First-principles data

| Compound | Symmetry | System | Method | Remark | Formation energy [eV] |
|---|---|---|---|---|---|
| MoPt14V | P4/mmm | neutral H_i, pure-element reservoirs, 32-atom supercell | HSE06 | doubtful: it includes the strain energy of another functional's geometry | 0.30 |